Computed values

r2SCAN+rVV10 on rev-vdW-DF2 geometries run on bare Ir(111) surface, ordered monolayer of the amine C6H7N (R-NH2 → RNH2*, R = phenyl), 3.93 molecules per nm², 2 per cell (remark: not checked against measurements; a thicker slab probably binds a little more strongly) finished: reaction energy per molecule relative to the uncoated surface and gas-phase molecules (negative = favorable) = -1.42 eV
DFT (PBEsol) run on Q³ α-cristobalite SiO₂(101) surface (4.9 SiOH nm⁻²), band of the bend of OH bonded to Si (the higher in wavenumber of 2 such; one mode per cell) at the reacting site before the step Hf-O-H* + SiMe3(NMe2) → Hf-O-SiMe3* + HNMe2 (earlier: HfCl4 binds at O-H and loses Cl as HCl, then H2O replaces the grafted group's Cl with OH, releasing HCl (three times)), 1.6 nm² cell (remark: such values missed their lab check in r2SCAN+rVV10) finished: harmonic vibrational frequency = 1107 1/cm